Simulation summary

| crystal | space group | theory | volume [Å^3/atom] |
|---|---|---|---|
| CdZnSeTe | Pmm2 | Stillinger-Weber (force field) | 28.0 |